Calculated properties

trigonal Al₂WTa₅C₄ [P3̄m1], neutral tungsten-on-tantalum antisite defect (W_Ta) (site 3 of 3), 48-site supercell, all Δμ = 0 relative to the elemental phases | HSE06 (remark: doubtful: it includes the strain energy of another functional's geometry) | E_form: 2.15 eV
orthorhombic ZnMgSrGe₂ [F222] | r2SCAN | electronic density of states near the Fermi level (within about 0.4 eV): 0.281 states/eV per atom